First-principles data

Task: estimate the DFT-r2SCAN result for O5PaTa (#51).
Answer: weight gain in the first step of silicon uptake 12.0 %

Task: estimate the DFT-r2SCAN result for pyrochlore O7Ti2Y2 (#227).
Answer: weight gain in the first step of silicon uptake 4.0 %